Task: estimate the DFT-HSE06 result for Cs2AlH4F [No. 123] (remark: doubtful: the result may have an error that comes from the set-up or the analysis).
Answer: B_0 15 GPa

Q: What does MEAM (force field) give for V5Pd7 [No. 12]?
A: The B_0 is 220 GPa.

Task: estimate the DFT-r2SCAN result for CaS2 [Immm].
Answer: B_0 49 GPa

Q: What does SevenNet-l3i5 (machine-learned potential) give for Sr2PdGe2 [C2/m]?
A: The B_0 is 41 GPa.

Q: What does DFT-PBEsol give for LaCuSTe [No. 14]?
A: The B_0 is 69 GPa.

Task: estimate the DFT-PBEsol result for MnCu2Zn6 [No. 12] (remark: not the ground state).
Answer: B_0 115 GPa

Task: estimate the PET-OMat-S (machine-learned potential) result for TaVCrC2 [No. 160].
Answer: B_0 245 GPa

Task: estimate the MACE-MPA-0 (machine-learned potential) result for NbCoSi [No. 189].
Answer: B_0 220 GPa

Task: estimate the DFT-PBEsol result for Cr2Pd2C [R-3m].
Answer: B_0 231 GPa

Q: What does rev-vdW-DF2 give for SnHgS2 [No. 164]?
A: The B_0 is 25 GPa.

Q: What does SevenNet-l3i5 (machine-learned potential) give for RuCoNiCu2Al5 [No. 38]?
A: The B_0 is 163 GPa.

Task: estimate the DFT-PBEsol result for In3PAs2 [No. 119].
Answer: B_0 60 GPa